Computed values

| Compound | Symmetry | Method | Result |
|---|---|---|---|
| Mg2Pt3Zn | Cmmm, no. 65 | r²SCAN | Im ε_inter at ħω = 0.5 eV 21; Im ε_inter at ħω = 0.75 eV 14; Im ε_inter at ħω = 1 eV 14; Im ε_inter at ħω = 1.25 eV 19; Im ε_inter at ħω = 1.5 eV 20; Im ε_inter at ħω = 2 eV 15 |
| ScHfCuGa | F-43m, no. 216 | r²SCAN | Im ε_inter at ħω = 3 eV 11; Im ε_inter at ħω = 5 eV 11 |
| ordered SnAs0.2P0.8 | Immm, no. 71 | r²SCAN | Im ε_inter at ħω = 3 eV 20; Im ε_inter at ħω = 5 eV 3.8 |
| BiSc4Te2Se | P2/m, no. 10 | r²SCAN | Im ε_inter at ħω = 3 eV 8.5; Im ε_inter at ħω = 5 eV 7.6 |